| Crystal | Symmetry | Method | Maximum local magnetic moment [Bohr magnetons] | Volume magnetization μ$_{0M}$ [T] | Energy of the lowest non-ferromagnetic order relative to the ferromagnetic state [meV per magnetic atom] |
|---|---|---|---|---|---|
| FeBrCl | Pmm2, no. 25 | r²SCAN+rVV10 | 3.34 | 0.00 | -31 |